Computed values

[HSE06] Ge (P43212), Au substituting for Ge (site 1 of 2), 1 in 48 (remark: doubtful: it includes the strain energy of another functional's geometry): substitution energy E_sub = 1.37 eV
[r2SCAN] sillimanite (Al2SiO5) (Pnma), Fe substituting for Al (6-fold site), 1 in 8: total magnetization of the cell = 5 Bohr magnetons, highest spin moment of any atom = 4.082 Bohr magnetons
[PBEsol] MgCu2SnTe4 (P-42m), Sb_Te center, 1 of 16 replaced: N(E) within ~0.4 eV of E_F = 0.316 states/eV per atom
[WC] ScNi5 (P6/mmm), Al_Ni center (6-fold site), x_Al = 10%: N(E) within ~0.4 eV of E_F = 1.042 states/eV per atom, highest spin moment of any atom = 0.000 Bohr magnetons
[r2SCAN+SOC] IrPd3In4 (P4/mmm), neutral Pd_In center (next to 6 In, 4 Ir and 4 Pd), simulation box of 32 atoms: N(E) within ~0.4 eV of E_F = 0.355 states/eV per atom
[HSE06] HfZrGa2 (I-4m2): computed E_gap = 0.00 eV
[PBEsol] Ti3Co2Al3 (P-62m), neutral V_Ti center, 24-atom cell, μ_i = μ_i(pure element): formation energy = 3.43 eV
[PBEsol] shandite Ni3Pb2S2, Ga_Ni center, 1 of 12 replaced (remark: doubtful): substitution energy E_sub = 1.11 eV